Crystal  Space group  Method  Lattice constant a [Å]  Lattice constant c [Å]
Ag₂AlGaTe₄ (silver aluminum gallium telluride)  I4̄  DFT (r2SCAN)  6.364  12.12